DFT results

[r²SCAN+rVV10] Ti_2 cluster on monolayer MoSe2, lowest-energy structure lying parallel to the surface: shortest Ti-Ti bond length in the cluster = 2.91 Å, minimum distance to surface Se atoms = 2.39 Å, q_B(cluster) = 1.81 e, cluster-projected net spin moment, Hirshfeld scheme = 0.5 Bohr magnetons, binding energy of the cluster to the surface, relative to the free cluster in the same frozen geometry (positive if bound) = 3.52 eV
[r²SCAN+rVV10] Ti_2 on clean rutile TiO2(110), lowest-energy structure lying parallel to the surface (remark: depends on the slab's thickness): shortest Ti-Ti bond length in the cluster = 3.54 Å, minimum distance to surface O atoms = 1.89 Å, q_B(cluster) = 2.78 e, cluster-projected net spin moment, Hirshfeld scheme = 2.0 Bohr magnetons, binding energy of the cluster to the surface, relative to the free cluster in the same frozen geometry (positive if bound) = 9.23 eV